r²SCAN with semicore states gives a Ga atom (bonded to 4 O at 1.80 to 1.95 Å) in InGaZnO4 (amorphous, quench rate = 270 K/ps) (quenched sample no. 4, free of defects) (remark: such values missed their lab check; a learned potential made the glass) a C_Q (e²qQ/h) of ⁷¹Ga of 28.8 MHz.